We ran HSE06 hybrid DFT on an interstitial Mo atom in cubic boron monoarsenide [F-43m] (neutral charge state) (remark: from a small supercell, whose images affect the defect strongly) and found that its Mo–B interatomic distance (4 closest B neighbours) is 2.14 Å, its Mo–B bond-stretching force constant (4 nearest B neighbours) is 6.0 eV/Å², its Mo–As interatomic distance (6 closest As neighbours) is 2.54 Å and its Mo–As bond-stretching force constant (6 nearest As neighbours) is 9.5 eV/Å².